Simulation summary

[r²SCAN] hcp Mg [P63/mmc]: nearest neighbours (Mg–Mg) = 3.16 Å
[r²SCAN+U] NaCaCeF₆ [P3]: nearest neighbours (Na–F) = 2.31 Å, nearest neighbours (Ca–F) = 2.36 Å, nearest neighbours (Ce–F) = 2.39 Å
[r²SCAN+rVV10] Rb₂DyYTe₄ [P2/m]: nearest neighbours (Dy–Te) = 3.09 Å, nearest neighbours (Y–Te) = 3.10 Å, nearest neighbours (Rb–Te) = 3.61 Å
[r²SCAN+rVV10] Hg₂Se₂Br [P1̄]: nearest neighbours (Se–Se) = 2.48 Å, nearest neighbours (Hg–Se) = 2.50 Å, nearest neighbours (Hg–Br) = 2.86 Å
[r²SCAN] Rh2PdZn9 [P4/mmm]: nearest neighbours (Rh–Zn) = 2.64 Å, nearest neighbours (Zn–Zn) = 2.65 Å, nearest neighbours (Pd–Zn) = 2.67 Å
[r²SCAN] SrIn₆Sn₅ [Immm]: nearest neighbours (Sn–Sn) = 3.13 Å, nearest neighbours (In–In) = 3.24 Å, nearest neighbours (In–Sn) = 3.24 Å, nearest neighbours (Sr–In) = 3.52 Å
[r²SCAN] La3Ru2 [R-3c]: nearest neighbours (La–Ru) = 2.83 Å
[r²SCAN] Y₂Al [I4/mmm]: nearest neighbours (Y–Al) = 3.15 Å
[r²SCAN+rVV10] PdAu₂Bi₂Sb₂ [C2/m]: nearest neighbours (Au–Sb) = 2.74 Å, nearest neighbours (Pd–Sb) = 2.74 Å, nearest neighbours (Pd–Bi) = 2.83 Å
[r²SCAN+rVV10] Rb₃La₂NpTe₆ [C2/m]: nearest neighbours (Np–Te) = 3.19 Å, nearest neighbours (La–Te) = 3.24 Å, nearest neighbours (Rb–Te) = 3.63 Å
[r²SCAN] MgTi₂Ir₅B₂ [P4/mbm]: nearest neighbours (Ir–B) = 2.15 Å, nearest neighbours (Mg–Ir) = 2.61 Å, nearest neighbours (Ti–B) = 2.61 Å
[r²SCAN] Bi₂RuO₅ [P2₁/c]: nearest neighbours (Ru–O) = 1.92 Å, nearest neighbours (Bi–O) = 2.14 Å
[r²SCAN+rVV10] CaAuBr₄ [P2₁/c]: nearest neighbours (Au–Br) = 2.55 Å, nearest neighbours (Ca–Br) = 2.88 Å
[r²SCAN+rVV10] C₂₆H₃₉Cl₂N₂O₄Y [C2]: nearest neighbours (H–C) = 1.08 Å, nearest neighbours (N–C) = 1.30 Å, nearest neighbours (C–O) = 1.34 Å, nearest neighbours (C–C) = 1.39 Å, nearest neighbours (Y–C) = 2.41 Å, nearest neighbours (Y–Cl) = 2.61 Å
[r²SCAN] Fe2CoPdPt4 [P4mm]: nearest neighbours (Co–Pt) = 2.61 Å, nearest neighbours (Fe–Pt) = 2.64 Å, nearest neighbours (Pd–Pd) = 2.72 Å
[r²SCAN] Fe₂Pd₈Bi [C2/m]: nearest neighbours (Fe–Pd) = 2.57 Å, nearest neighbours (Pd–Bi) = 2.74 Å